## BiSnCuCo (#156)
r²SCAN+rVV10 results
density of electronic states g(E) within roughly 0.2 eV on either side of the Fermi level: 0.572 states/eV per atom
average v$_{F}$: 5.258 10⁵ m/s

## Cu$_{6}$Y$_{2}$Ca(10$\bar{1}$0) slab (#191), slab thickness = 18.8 Å
PBEsol results
remark: doubtful
density of electronic states g(E) within roughly 0.2 eV on either side of the Fermi level: 0.622 states/eV per atom

## In$_{5}$PtY$_{3}$ (#189)
HSE06 results
density of electronic states g(E) within roughly 0.2 eV on either side of the Fermi level: 0.231 states/eV per atom

## La2Ni3Si2, (001) film, about 12 Å thick (on the ordered crystal's own axes), with Cu for the outermost Ni
HSE06 results
density of electronic states g(E) within roughly 0.2 eV on either side of the Fermi level: 0.540 states/eV per atom

## Au$_{6}$BaGe(11$\bar{2}$0) slab (#166), slab thickness = 10.2 Å
r²SCAN+D3(BJ)-ATM results
density of electronic states g(E) within roughly 0.2 eV on either side of the Fermi level: 0.275 states/eV per atom

## Ru3Rh2CoAl6 (Immm), (001) surface, 18.8 Å film
HSE03 results
density of electronic states g(E) within roughly 0.2 eV on either side of the Fermi level: 0.250 states/eV per atom

## PtNi4 (I4/m), (110) surface, 4.0 Å film
rMS-RPBEl results
density of electronic states g(E) within roughly 0.2 eV on either side of the Fermi level: 1.239 states/eV per atom
spin polarization ratio near the Fermi energy: -58.37 %
maximum site-projected spin moment: 0.956 μ_B

## Eu$_{2}$PBr(10$\bar{1}$0) slab (#166), slab thickness = 7.3 Å
r2SCAN results
density of electronic states g(E) within roughly 0.2 eV on either side of the Fermi level: 1.277 states/eV per atom
spin polarization ratio near the Fermi energy: 100 %
maximum site-projected spin moment: 6.652 μ_B

## Rh5Cu (C2/m), (010) surface, 5.6 Å film
HSE06 results
density of electronic states g(E) within roughly 0.2 eV on either side of the Fermi level: 0.895 states/eV per atom

## Cr$_{2}$MnTeO$_{8}$(010) slab (#65), slab thickness = 9.6 Å
r²SCAN+rVV10 results
remark: not the ground state
density of electronic states g(E) within roughly 0.2 eV on either side of the Fermi level: 0.170 states/eV per atom
spin polarization ratio near the Fermi energy: 100 %
maximum site-projected spin moment: 3.125 μ_B

## Ga$_{2}$NiCa(110) slab (#63), slab thickness = 11.2 Å
r²SCAN+SOC results
density of electronic states g(E) within roughly 0.2 eV on either side of the Fermi level: 0.474 states/eV per atom

## Sn$_{2}$InY$_{2}$(100) slab (#127), slab thickness = 7.7 Å
PBEsol results
remark: doubtful
density of electronic states g(E) within roughly 0.2 eV on either side of the Fermi level: 0.525 states/eV per atom

## Rh$_{2}$NdP$_{2}$ (#129)
r2SCAN results
density of electronic states g(E) within roughly 0.2 eV on either side of the Fermi level: 0.529 states/eV per atom
spin polarization ratio near the Fermi energy: 4.88 %
maximum site-projected spin moment: 3.127 μ_B

## YCoSi (P4/nmm)
BEEF-vdW results
density of electronic states g(E) within roughly 0.2 eV on either side of the Fermi level: 0.753 states/eV per atom

## Ta3Ni2 (I4/mmm), (110) surface, 8.9 Å film
r²SCAN+rVV10 results
density of electronic states g(E) within roughly 0.2 eV on either side of the Fermi level: 1.024 states/eV per atom

## MoW$_{2}$(110) slab (#139), slab thickness = 11.1 Å
r2SCAN results
density of electronic states g(E) within roughly 0.2 eV on either side of the Fermi level: 0.708 states/eV per atom